First-principles data

When trigonal Na2VF6 [No. 164] is calculated with DFT (r2SCAN) (remark: doubtful: it includes the strain energy of another functional's geometry), the formation energy is -3.07 eV/atom. When Mn2P2O7 [P21/c] (-1.6% biaxial strain in the (001) plane) is calculated with RPBE (remark: not the ground state), the theoretical band gap is 2.00 eV. When WCrO4 [Cmmm] is calculated with DFT-PBE, the volume is 10.7 Å³/atom. We ran WC on monoclinic Pt2CoNi2Al5 [No. 12] (+0.8% uniaxial strain along [010]) and found that its density of states within about 0.2 eV of the Fermi level is 0.422 states/eV per atom.